Within PBEsol on r2SCAN+rVV10 geometries, a vacancy of oxygen at the 180-degree domain wall on (110) in polar orthorhombic (Pca21) Hf0.5Zr0.5O2 (with the tetragonal pattern reversed and the polar layers in register, cations ordered in planes that alternate along c, charge +2, defect at (0.25, 0.75, 0.25) of the non-polar parent's cell, 3-fold O site, one defect per 74 Å² of wall) (remark: not checked against measurements; uncorrected for its images' field, which can attract the wall) is found to have a defect–domain-wall binding energy (positive = attractive) of 0.766 eV and a magnitude of the defect energy difference between the two domains of 0.000 eV.